MgBe2Sc2Ti2O10 (P21/c), temperature: 300
functional: Boltzmann equation in r2SCAN
κ$_{l}$,avg at room temperature (r²SCAN): 8.5 W/m-K
κ$_{lat}$ along the lowest-conductivity axis (T = 300 K, BTE, r²SCAN): 7.55 W/m-K
ratio of largest to smallest principal lattice thermal conductivity at room temperature from the phonon Boltzmann equation at the r²SCAN level: 1.25
average phonon broadening relative to mode frequency at room temperature from the BTE with the r2SCAN functional: 1.76 %
relative coherence contribution to the lattice thermal conductivity at room temperature (BTE, r2SCAN): 10.19 %

tetragonal Sc$_{2}$TeO$_{6}$ (P4$_{2}$/mnm), temperature: 300
functional: Boltzmann equation in r2SCAN
κ$_{l}$,avg at room temperature (r²SCAN): 18.5 W/m-K
κ$_{lat}$ along the lowest-conductivity axis (T = 300 K, BTE, r²SCAN): 18.23 W/m-K
ratio of largest to smallest principal lattice thermal conductivity at room temperature from the phonon Boltzmann equation at the r²SCAN level: 1.05
average phonon broadening relative to mode frequency at room temperature from the BTE with the r2SCAN functional: 1.17 %
relative coherence contribution to the lattice thermal conductivity at room temperature (BTE, r2SCAN): 2.39 %

cubic Zn$_{3}$NF$_{3}$ (Pm$\bar{3}$m), temperature: 300
functional: Boltzmann equation in r2SCAN
κ$_{l}$,avg at room temperature (r²SCAN): 5.7 W/m-K
κ$_{lat}$ along the lowest-conductivity axis (T = 300 K, BTE, r²SCAN): 5.74 W/m-K
ratio of largest to smallest principal lattice thermal conductivity at room temperature from the phonon Boltzmann equation at the r²SCAN level: 1.00
average phonon broadening relative to mode frequency at room temperature from the BTE with the r2SCAN functional: 5.60 %
relative coherence contribution to the lattice thermal conductivity at room temperature (BTE, r2SCAN): 11.00 %

orthorhombic VF$_{2}$ (Pbca), temperature: 300
functional: Boltzmann equation in r2SCAN
remark: without scattering by spins
κ$_{l}$,avg at room temperature (r²SCAN): 8.87 W/m-K
κ$_{lat}$ along the lowest-conductivity axis (T = 300 K, BTE, r²SCAN): 7.35 W/m-K
ratio of largest to smallest principal lattice thermal conductivity at room temperature from the phonon Boltzmann equation at the r²SCAN level: 1.37

Cs4CdIn2Si20 (P42/mmc), temperature: 300
functional: Boltzmann equation in r2SCAN
κ$_{l}$,avg at room temperature (r²SCAN): 5.2 W/m-K
κ$_{lat}$ along the lowest-conductivity axis (T = 300 K, BTE, r²SCAN): 5.14 W/m-K
ratio of largest to smallest principal lattice thermal conductivity at room temperature from the phonon Boltzmann equation at the r²SCAN level: 1.04
average phonon broadening relative to mode frequency at room temperature from the BTE with the r2SCAN functional: 0.49 %
relative coherence contribution to the lattice thermal conductivity at room temperature (BTE, r2SCAN): 3.27 %

La3Sc2Al3O12 (Ia-3d), temperature: 300
functional: Boltzmann equation in r2SCAN
κ$_{l}$,avg at room temperature (r²SCAN): 7.2 W/m-K
κ$_{lat}$ along the lowest-conductivity axis (T = 300 K, BTE, r²SCAN): 7.19 W/m-K
ratio of largest to smallest principal lattice thermal conductivity at room temperature from the phonon Boltzmann equation at the r²SCAN level: 1.00
average phonon broadening relative to mode frequency at room temperature from the BTE with the r2SCAN functional: 1.27 %
relative coherence contribution to the lattice thermal conductivity at room temperature (BTE, r2SCAN): 12.02 %

rhombohedral Al$_{19}$Ga$_{5}$Fe$_{7}$ (R3), temperature: 300
functional: Boltzmann equation in r2SCAN
κ$_{l}$,avg at room temperature (r²SCAN): 1.2 W/m-K
κ$_{lat}$ along the lowest-conductivity axis (T = 300 K, BTE, r²SCAN): 1.20 W/m-K
ratio of largest to smallest principal lattice thermal conductivity at room temperature from the phonon Boltzmann equation at the r²SCAN level: 1.00
average phonon broadening relative to mode frequency at room temperature from the BTE with the r2SCAN functional: 3.82 %
relative coherence contribution to the lattice thermal conductivity at room temperature (BTE, r2SCAN): 55.88 %

tetragonal Be$_{2}$TeSe (P$\bar{4}$m2), temperature: 300
functional: Boltzmann equation in r2SCAN
κ$_{l}$,avg at room temperature (r²SCAN): 44.8 W/m-K
κ$_{lat}$ along the lowest-conductivity axis (T = 300 K, BTE, r²SCAN): 37.66 W/m-K
ratio of largest to smallest principal lattice thermal conductivity at room temperature from the phonon Boltzmann equation at the r²SCAN level: 1.28
average phonon broadening relative to mode frequency at room temperature from the BTE with the r2SCAN functional: 0.35 %
relative coherence contribution to the lattice thermal conductivity at room temperature (BTE, r2SCAN): 0.10 %